DFT results

formula  symmetry  functional  remark  net magnetization [μ_B/atom]
Ta₃AlC  Pm3̄m  r2SCAN  the magnetic order is undecided  0.2
LaAc₄Pt₄  C2/m  r2SCAN  the magnetic order is undecided  0.0